Calculated properties

Q: What does r²SCAN give for ZnGe$_{3}$O$_{7}$ (C2)?
A: The calculated minimum direct energy gap is 2.949 eV.